| Crystal | Space group | System | Method | Remark | Result |
|---|---|---|---|---|---|
| zirconium disilicide | Cmcm | Pt diffusion by exchange with a vacancy, Zr-site substitution with a V_Zr partner, c < a < b setting, rich conditions bounded by elemental references or zero vacancy formation energy, other phases neglected | optB86b-vdW on r2SCAN geometries | the same calculation in r2SCAN missed its lab check; diffusion in real samples may be far faster | diffusion activation energy at the equilibrium vacancy concentration under Zr-rich conditions 6.77 eV; diffusion activation energy at the equilibrium vacancy concentration under Si-rich conditions 4.76 eV |
| a-InGaO (In:Ga = 1:5) | - | Ga atom (bonded to 4 O at 1.87 to 1.90 Å), undefected host, quenched structure no. 4 | LAK on r2SCAN geometries | such values missed their lab check; a learned potential made the glass | C_Q(⁷¹Ga) -17.2 MHz |
| Ga at the coincidence heterointerface of Cu(111) on Si-terminated 3C-SiC(111) | - | solute coverage 1 atom per 0.72 nm², 13:9 coincidence cell, 13.9° rotation, SiC strained -1.4% and -1.4% | RPBE | the same calculation in r2SCAN missed its lab check; an idealized interface, with no sites tried inside the SiC; the conductor would break within itself first | solute-induced change in the work of separation per solute atom in the Rice-Wang model, solute on the Cu side after fracture (negative = embrittling) -0.30 eV |
| wurtzite AlN | P63mc | Ca on Al's site next to S on N's site, charge +1, spin 1/2, about Cs symmetry, nucleus: Al with 4 N at 1.87 to 1.90 Å, 4.51 Å from the atom with the most spin, mean of 2 alike | HSE06 | the isotropic part lacks core polarization | smallest-magnitude principal value of the ²⁷Al hyperfine tensor 0.12 MHz; intermediate-magnitude principal component of A(²⁷Al) 0.17 MHz; principal ²⁷Al hyperfine coupling of largest magnitude 5.28 MHz |
| hafnium zirconate | Pc | Rh(Hf), total magnetic moment 2 μB for q = +1 and 1 μB for q = 0 | DD-r2SCAN | the host also self-traps holes; such values missed their lab check | vertical optical emission energy, defect to valence band, charge 0 before capture 0.48 eV; E_abs for hole photoemission to the valence band from q = +1 (vertical) 2.45 eV |
| amorphous In-Ga-Zn oxide (In:Ga:Zn = 2:3:1) | - | O atom (neighbours Ga at 1.82 Å (which has 4 O), In at 2.04 Å (6 O), In at 2.13 Å (5 O)), defect-free, quenched sample 4, 1 eV broadening, energy scale calibrated to ZnO's measured peak | r2SCAN with half a core hole | such values missed their lab check; a learned potential made the glass | O K-edge onset energy (σ = 0.25 Mb) 531.82 eV; center of mass of the O K-edge XAS spectrum between 528 and 548 eV 538.99 eV; photon energy of the 1st of 2 absorption maxima at the oxygen K edge 537.7 eV; photon energy of O K-edge absorption peak 2 of 2 543.1 eV |
| gaseous Au(CO) | - | name: carbonylgold | G0W0@ωB97X-D3(BJ)//ωB97X-D3(BJ) | not checked against measurements | binding energy of occupied level 7 counted down from the HOMO, degenerate levels counted once 15.8 eV; binding energy of occupied level 8 counted down from the HOMO, degenerate levels counted once 16.3 eV; binding energy of occupied level 9 counted down from the HOMO, degenerate levels counted once 16.8 eV; binding energy of occupied level 10 counted down from the HOMO, degenerate levels counted once 17.1 eV; binding energy of occupied level 11 counted down from the HOMO, degenerate levels counted once 19.8 eV; binding energy of occupied level 12 counted down from the HOMO, degenerate levels counted once 35.8 eV |
| corundum (aluminum(III) oxide) | - | Ir(i), charge +2, spin 1/2, about Ci symmetry, nucleus: Ir with 6 O at 2.03 to 2.22 Å and 2 Al at 2.29 Å, part of the defect and with the most spin | r2SCAN on HSE06 geometries | transition-metal guests' couplings missed their lab check; the orbital term is left out, and may be large; the isotropic part lacks core polarization; in a test radical the isotropic part was over 25% off the all-electron value | anisotropic ¹⁹³Ir hyperfine constant b (A∥ = a + 2b) 16.4 MHz |
| bare GaN (10-10) substrate | - | F atom (bonded to W; F-W 1.95 Å; one of 2 alike) of intact adsorbed WF6, surface coverage 1.01 nm⁻² | r2SCAN ΔSCF on r2SCAN+rVV10 geometries | not checked against measurements; partly dissociated, with a bond stretched by over 18%; less sure, as electrons probably drifted into a level that the hole pulls down | F 1s XPS chemical shift referenced to the F atom bonded to W in the free WF6 molecule -3.62 eV; final-state relaxation contribution to the F 1s chemical shift from fluorine bonded to tungsten in the free WF6 molecule -1.76 eV |
| amorphous mixed oxide of indium, gallium and zinc in the atomic proportions 2:1:2 | - | O atom (bonded to 2 In and 2 Zn; 3.87 Å from the defect) at an O vacancy (charge +2; the missing O was bonded to 2 In, 1 Ga and 1 Zn; nearest metals Zn at 2.0 Å, Ga at 2.5 Å, In at 2.6 Å, In at 2.7 Å and Ga at 2.8 Å) | HSE06 on r2SCAN geometries | such values missed their lab check; a learned potential made the glass | ¹⁷O quadrupole coupling constant (C_Q) -3.00 MHz |
| ferroelectric Pca2_1 Hf0.5Zr0.5O2(001) film sandwiched between Mo(110) electrodes under short-circuit conditions | - | 8 cation planes thick, ordered alloy, bcc Mo strained to fit the film, abrupt single-domain model, polarization relative to cubic fluorite, Pt replacing the metal in the top electrode's first plane, P pointing away from the top interface | PBEsol with a finer k-mesh on r2SCAN+rVV10 geometries | the same calculation in HSE06 missed its lab check; an electrode reconstructed | EC − EF at the interface that the polarisation points away from 1.93 eV; EC − EF at the interface that the polarisation points towards 1.26 eV; hole barrier height for polarization directed away from the interface 2.07 eV; hole SBH at the interface on the head side of the polarization vector 2.74 eV |
| the gas-phase protolysis NiH(tmeda)Cl + H2 → NiH2(tmeda) + HCl | - | tmeda: tetramethylethylenediamine | collision-limit rate theory on PBE0-D3(BJ)//ωB97X-D3(BJ) | the same calculation in ωB97M-V missed its lab check on rates; no saddle was found, and the real rate may be far lower; a ground state's spin is unsure; needs a change of spin, so may be far slower | log10 of the upper-bound rate coefficient in cm³/(molecule·s) at the high-pressure limit (HPL) for the triplet route at 100 °C -28.6; log10 of the upper-bound rate coefficient in cm³/(molecule·s) at the high-pressure limit (HPL) for the triplet route at 200 °C -24.5; log10 of the upper-bound rate coefficient in cm³/(molecule·s) at the high-pressure limit (HPL) for the triplet route at 300 °C -21.8; log10 of the upper-bound rate coefficient in cm³/(molecule·s) at the high-pressure limit (HPL) for the triplet route at 400 °C -19.9 |
| a-GaZnO (Ga:Zn = 1:5) | - | metal with a share of the trapped electrons at interstitial H (charge -1; with two electrons trapped on metals) | HSE06 on r2SCAN geometries | such values missed their lab check; a learned potential made the glass; some sites may ionize in a larger cell; most sites include a lasting rearrangement of the glass; most sites are probably less stable than at charge +1 | magnitude of the ⁷¹Ga quadrupole coupling constant C_Q, averaged over 11 sites where the metal is Ga 23.6 MHz; ⁷¹Ga nuclear quadrupole coupling constant C_Q (smallest absolute value, 11 sites with Ga in that position) 9.3 MHz; maximum absolute ⁷¹Ga quadrupolar coupling constant C_Q among 11 sites where that atom is Ga 29.8 MHz; standard deviation (1σ) of the magnitude of the ⁷¹Ga quadrupolar coupling constant C_Q over 11 sites where that atom is Ga 5.7 MHz |
| α-quartz germanium(IV) oxide | P3121 | P(Ge) | DD-RSH-CAM | a lower state may be missing; the host's gap may be too wide; this method missed its lab check | transition level (1+/1-) below Ec 0.65 eV |
| amorphous Si2N2O at surface coverages of 1.7 nm⁻² for NH2, 3.4 nm⁻² for OH and 3.4 nm⁻² for NH | - | band of the O-H stretch of weakly hydrogen-bonded OH bonded to Si (one mode per cell), lateral cell size 1.2 nm² | r2SCAN+rVV10 | not checked against measurements; one small patch, and a learned potential made the glass | infrared band strength per cell for out-of-plane polarisation 15 km/mol |
| reaction Ni(Me-amd)2* + H* → Ni(Me-amd)* + HMe-amd* on Ni/Si-terminated NiSi(111) precovered with 2.6 H per nm² | - | 1.54 nm² cell, HMe-amd: N,N'-dimethylacetamidine, Me-amd: N,N'-dimethylacetamidinate | RPBE//rev-vdW-DF2 | the layer rearranges into a higher form than its reference, and a lower one may exist | Ea relative to separately adsorbed reactants 1.13 eV |
| reaction of ZrF4 with SiH2Cl2 to form Zr(SiHCl2)F3 and HF in the gas phase | - | - | PW6B95-D3(BJ)//ωB97X-D3(BJ) | not checked against measurements; the saddle lies below the separated products | Δ‡H at 298 K (singlet PES, referenced to separated reactants) 195.1 kJ/mol |
| a-InGaO (In:Ga = 1:1) | - | In atom (bonded to 6 O at 2.14 to 2.32 Å), undefected host, quenched structure no. 8 | r2SCAN with semicore states | such values missed their lab check, which had only other elements; a learned potential made the glass | ¹¹⁵In quadrupole coupling C_Q (eQV_zz/h) 139 MHz |
| adsorbate-free InSb(110) | - | reaction PH3(g) → PH2* + H* (dissociative adsorption; PH2 goes to the In atom and H to the Sb atom) at two bonded surface atoms (bare In and bare Sb), 1.80 nm² slab cell | ωB97M-V//r2SCAN+rVV10 | not checked against measurements | adsorption energy before reaction (negative if bound) -0.67 eV; E(product) − E(separated reactants) -0.27 eV |
| bixbyite scandium sesquioxide | - | Y(Sc)–v(Sc) pair, in the lowest-lying minimum on its diffusion path | HSE06 | a rival form or path lies close; not checked against measurements | algebraically smallest eigenvalue of Pij, the elastic dipole tensor, in the -3 charge state with EF at the valence-band edge (positive if the crystal expands) 15.0 eV; elastic dipole P_mid (intermediate eigenvalue, positive for outward expansion of the crystal), charge -3, EF = VBM 19.8 eV; P1 in the -3 charge state for EF = Ev (elastic dipole principal values ordered P1 ≥ P2 ≥ P3, positive for dilatation of the crystal) 25.3 eV |
| GaN in the flat-layer P6_3/mmc-type hexagonal structure (planarity imposed), with Be on 16.7% and Hf on 16.7% of cation sites | - | zero stress, one Ga32Be8Hf8N48 special quasirandom structure (SQS) | PBEsol | not checked against measurements | energy referenced to the wurtzite polymorph 278.3 meV per formula unit |
| a-InGaO (In:Ga = 1:2) | - | O atom (bonded to 2 In and 2 Ga; to 2 In and 1 Ga without the defect; 2.48 Å from the defect) at an O vacancy holding one H (charge -1; as H on metal; the missing O was bonded to 3 Ga; nearest metals Ga at 1.9 Å, Ga at 2.1 Å, Ga at 2.4 Å, Ga at 2.7 Å and Ga at 3.4 Å) | r2SCAN | not checked against measurements; a learned potential made the glass; it may ionize in a larger cell; metals trap two of the electrons, and in HSE06 such forms are almost never as stable as charge +1; without the cell's charged background, about 0.2 eV higher per unit of positive charge; with the core hole its sign may differ | initial-state oxygen 1s core-electron binding energy minus its mean value in the film without defects 0.20 eV; initial-state oxygen 1s core-electron binding energy minus that of the same atom without the defect 0.20 eV |
| (0001) surface of β-Si3N4 with NH2 and NH coverages of 6.0 and 6.0 nm⁻² | - | N atom (in C4H13N2Si; bonded to H, C and Si; donating an H bond to N) of the adsorbed product of the step N-SiH2(NHtBu)* + NH2 → N-SiH(NH2)(NHtBu)* + H (earlier: SiH2(NHtBu)2 binds at N-H and loses NHtBu as tBuNH2), surface coverage 0.67 nm⁻² | r2SCAN ΔSCF on r2SCAN+rVV10 geometries | its lab check passed, but had no case like this; the product may have lower forms | N 1s BE (vs. E_vac of the adsorbate-free surface, one-point calibration to experiment) 401.96 eV; N 1s core-level shift with respect to the substrate line 1.54 eV; initial-state contribution to the substrate-referenced nitrogen 1s binding-energy shift 0.83 eV; final-state (screening) contribution to the N 1s binding energy shift from the substrate line 0.71 eV |
| amorphous Hf2Si2O5N2 network | - | reaction Si-N + H2 → Si-H + H-N of one molecule with one Si-N bond, one bond of length 1.78 Å, chosen for low product energy, between the attacked Si (bound to 3 O and 1 N) and the departing N (bound to 3 Si, at 116° and 120° to the bond) | transition-state theory on r2SCAN+rVV10 | not checked against measurements; a learned potential made the glass; may be several orders of magnitude too high; the search is unsure in glasses with a metal; no tunnelling or back reaction | log10 of the first-order rate constant in s⁻¹ at 25 °C for a molecule adjacent to the bond -7.1; log10(r/s⁻¹) for the per-bond rate r at 25 °C and an equilibrium gas pressure of 1 bar -20.2 |